Computed values

- Cu₂GeS₃ [P31m]: DFT (r2SCAN) mean density of states in a window of roughly ±0.4 eV centred on EF 0.367 states/eV per atom
- Ni₅Au [P4/mmm]: r2SCAN+rVV10 calculated energy gap 0.00 eV
- YZrAs [P4/nmm]: DFT-PBEsol bulk resistivity at room temperature 42.7 μΩ·cm
- SrCa₂PbTe₄ [P2/m]: DFT-PBEsol (remark: doubtful) harmonic mean of the directional hole effective masses 0.580 m₀
- MoRu₃ [Pmm2]: HISS mean density of states in a window of roughly ±0.2 eV centred on EF 0.670 states/eV per atom, Fermi-surface average of vF 5.815 10⁵ m/s
- NaGaSSe [I2₁2₁2₁]: SevenNet-0 (machine-learned potential) ΔEf -0.90 eV per atom
- Y₂Ge₂O₇ [P2₁/m]: DFT (r2SCAN) mean bond length at the Ge site for 4-fold coordination 1.752 angstrom
- Sc₂ZnSnO₆ [R3]: TASK harmonic mean of the directional hole effective masses 2.111 m₀
- tetragonal BaO2 [I4/mmm], +0.75% uniaxial strain along [001]: DFT-PBEsol εs 16.3; vs measured: unstrained BaO2 (I4/mmm): static permittivity 10.7 (298 K, at 2 MHz)
- Mn2Ge [P63/mmc]: DFT (r2SCAN) length of lattice vector a 4.246 angstrom, length of lattice vector c 5.284 angstrom, ρ_calc 7.346 g/cc, average nearest-neighbor distance ⟨dNN⟩ 2.515 angstrom, min. Ge–1NN distance 2.452 angstrom, longest Ge–X distance (X = first-shell neighbor) 2.785 angstrom
- Y₆MoO₁₂ [R3̄], uniaxial [112̄0] strain of +1.5%: DFT-PBEsol εs 29.4
- LuGaTe₃ [Cmc2₁]: PET-OMat-S+D3(BJ) (machine-learned potential) lowest q = 0 optical phonon frequency ν_opt (minus sign if imaginary) 27.95 cm^-1